Simulation summary

BaV2F6 [#162], (11-20) surface plane, t_film = 11.0 Å by PBEsol+DMFT (remark: not the ground state) -> largest screened d-shell local moment in the paramagnetic phase 2.970 μ_B, maximum instantaneous local moment of a d shell 3.004 μ_B
NiFe [#194], Pt_Ni, on 1 of 18 sublattice sites by PBEsol+DMFT -> largest screened d-shell local moment in the paramagnetic phase 1.897 μ_B, maximum instantaneous local moment of a d shell 2.421 μ_B
Ni8Sn2Sb [#71], (0 0 1) surface plane, t_film = 5.5 Å by PBEsol+DMFT -> largest screened d-shell local moment in the paramagnetic phase 0.207 μ_B, maximum instantaneous local moment of a d shell 0.975 μ_B, ratio of the quasiparticle effective mass to the band mass 1.784
Rh8Sn [#139], (0 0 1) surface plane, t_film = 5.8 Å by PBEsol+DMFT -> largest screened d-shell local moment in the paramagnetic phase 0.215 μ_B, maximum instantaneous local moment of a d shell 1.309 μ_B, ratio of the quasiparticle effective mass to the band mass 1.305
tavorite-type LiNiSO4F, Va_S⁰, 32-atom supercell by PBEsol+DMFT -> largest screened d-shell local moment in the paramagnetic phase 1.911 μ_B, maximum instantaneous local moment of a d shell 1.934 μ_B
Pt13Ni3 [Amm2], Au substituting for Ni (next to 2 Ni and 10 Pt), 1 in 6 by PBEsol+DMFT -> largest screened d-shell local moment in the paramagnetic phase 0.518 μ_B, maximum instantaneous local moment of a d shell 1.065 μ_B
ordered WVS2.5Se1.5 [#156] by PBEsol+DMFT -> largest screened d-shell local moment in the paramagnetic phase 0.577 μ_B, maximum instantaneous local moment of a d shell 1.857 μ_B
Cr3HfTi2N6 [#156], Va_N⁰ (site 2 of 6), 48-atom supercell by PBEsol+DMFT -> largest screened d-shell local moment in the paramagnetic phase 2.692 μ_B, maximum instantaneous local moment of a d shell 2.970 μ_B
Fe3Pt4Ni2 [#12], (1 0 0) surface plane, t_film = 7.8 Å by PBEsol+DMFT -> largest screened d-shell local moment in the paramagnetic phase 2.904 μ_B, maximum instantaneous local moment of a d shell 3.019 μ_B
Fe6Ga2Al [#12], Al_Ga⁰, 27-atom supercell by PBEsol+DMFT -> largest screened d-shell local moment in the paramagnetic phase 1.748 μ_B, maximum instantaneous local moment of a d shell 2.322 μ_B
KLaTi2O6 [#12] by PBEsol+DMFT -> largest screened d-shell local moment in the paramagnetic phase 0.034 μ_B, maximum instantaneous local moment of a d shell 1.202 μ_B
LiCrSe2 [#166], (11-20) surface plane, t_film = 3.7 Å by PBEsol+DMFT -> largest screened d-shell local moment in the paramagnetic phase 3.122 μ_B, maximum instantaneous local moment of a d shell 3.396 μ_B
Sc2Mn2Ga2C [#12], (0 1 0) surface plane, t_film = 4.9 Å by PBEsol+DMFT -> largest screened d-shell local moment in the paramagnetic phase 3.368 μ_B, maximum instantaneous local moment of a d shell 3.558 μ_B
CuAl2-type FeGe2, Os_Fe, on 1 of 8 sublattice sites by PBEsol+DMFT -> largest screened d-shell local moment in the paramagnetic phase 1.065 μ_B, maximum instantaneous local moment of a d shell 1.929 μ_B
Hf6Fe5Rh [#12], Ta_Hf (next to 6 Fe, 6 Hf and 2 Rh), on 1 of 12 sublattice sites by PBEsol+DMFT -> largest screened d-shell local moment in the paramagnetic phase 0.412 μ_B, maximum instantaneous local moment of a d shell 1.705 μ_B
Zr4VN4 [I4/m], (110) surface, 9.8 Å film by PBEsol+DMFT -> largest screened d-shell local moment in the paramagnetic phase 0.630 μ_B, maximum instantaneous local moment of a d shell 1.907 μ_B, ratio of the quasiparticle effective mass to the band mass 1.381